In the lab, WO3 (Pm-3m) shows a formation enthalpy of -843 kJ/mol (ReO3 type). PBEsol predicts that ReO3-type WO3 has a ΔHf of -2.19 eV per atom.
PBE predicts that Mg3HgSTe3 in P3m1, no. 156 (remark: doubtful: it includes the strain energy of another functional's geometry) has a ΔHf of -0.76 eV per atom.
r2SCAN predicts that Sn2GeSiS8 in Pmmm has a ΔHf of -0.20 eV per atom.
PET-OMat-S (machine-learned potential) gives V2W3N5 in P-6m2, no. 187 a ΔHf of -0.64 eV per atom.
rVV10 gives PbMgSe2 in P3m1, no. 156 a ΔHf of -0.76 eV per atom.
PBEsol gives Pd2GaAl3 in Fmm2, no. 42 a ΔHf of -0.53 eV per atom.
r2SCAN gives ZrNbN2 in P3m1, no. 156 a ΔHf of -1.58 eV per atom.
PBE gives In2BNAs2 in P3m1 a ΔHf of 0.10 eV per atom.
r2SCAN predicts that Mg2SeTe in Pmn21, no. 31 has a ΔHf of -1.25 eV per atom.
PBEsol predicts that MnCrC2 in Amm2, no. 38 has a ΔHf of 0.31 eV per atom.
LAK predicts that CsK3Se6 in Cm, no. 8 (remark: doubtful: it includes the strain energy of another functional's geometry) has a ΔHf of -0.93 eV per atom.
LDA predicts that GeSi3C4 in R3m, no. 160 (remark: doubtful: it includes the strain energy of another functional's geometry) has a ΔHf of 0.59 eV per atom.
PET-OMat-S (machine-learned potential) gives In4NP2As in R3m a ΔHf of -0.03 eV per atom.
PBE predicts that TaPtSe4 in P2/m (remark: doubtful: it includes the strain energy of another functional's geometry) has a ΔHf of -0.47 eV per atom.
PET-OMat-S (machine-learned potential) gives HfCrC in P3m1, no. 156 a ΔHf of -0.29 eV per atom.
PBE predicts that Mn2V4Si3Ge2 in Ibam has a ΔHf of -0.39 eV per atom.
r2SCAN predicts that Ge2In2STe4 in Cm has a ΔHf of -0.19 eV per atom.
vdW-DF-cx gives WPtSe4 in P3m1, no. 156 (remark: doubtful: it includes the strain energy of another functional's geometry) a ΔHf of -0.25 eV per atom.
LDA predicts that MgZnO2 in Fd-3m has a ΔHf of -2.38 eV per atom.
LDA gives Pb2HfZrO6 in P4/mmm, no. 123 a ΔHf of -2.84 eV per atom.
PET-OMAD-S (machine-learned potential) predicts that In2LiGe in F-43m, no. 216 has a ΔHf of -0.03 eV per atom.
LDA gives Mo4SeTe7 in P3m1 a ΔHf of -0.27 eV per atom.
revPBE predicts that Na2LiSbO4 in P-6m2 has a ΔHf of -1.16 eV per atom.
SCAN gives Li4PtPdF12 in R-3m, no. 166 (remark: doubtful: it includes the strain energy of another functional's geometry) a ΔHf of -2.11 eV per atom.